Calculated properties

With DFT (PBEsol), we obtain for neutral Y on the Sn site in La$_{3}$Y$_{2}$Sn$_{3}$ in P6$_{3}$/mcm (32 atoms/cell) an average DOS within approximately ±0.4 eV of the Fermi level of 1.063 states/eV per atom.
With DFT (r2SCAN), we obtain for a neutral Be vacancy (site 2 of 2) in Be2Ru in P63/mmc (36-atom cell) an average DOS within approximately ±0.4 eV of the Fermi level of 0.607 states/eV per atom.
With DFT (PBEsol), we obtain for Co-site As in cubic Laves phase TiCo$_{2}$ (site fraction 1/16) an average DOS within approximately ±0.4 eV of the Fermi level of 1.341 states/eV per atom.
With DFT (r2SCAN), we obtain for Nb substituting for Co in L12 TaCo3 in Pm-3m (1 in 24) (remark: doubtful: a missing or small moment may come from starting with too little spin, or none) an average DOS within approximately ±0.4 eV of the Fermi level of 0.837 states/eV per atom.